Simulation summary

* CsTlCl4 in P21/c: r2SCAN+rVV10 volume 34 Å³ per atom
* NaNpTiO₆ in #163: r²SCAN quadrupole coupling size (O) 1.59 MHz, highest NQR line (O) 0.461 MHz
* CuAuNb₂S₄ in #164: r²SCAN quadrupole coupling size (Nb) 42.3 MHz, highest NQR line (Nb) 7.05 MHz
* Y₂AgIn in #123: r²SCAN shear modulus 31.1 GPa, Young's modulus 80.7 GPa, Poisson ratio 0.30, density 6.54 g/cm³, hydrostatic bulk modulus 67.2 GPa, universal anisotropy index 0.98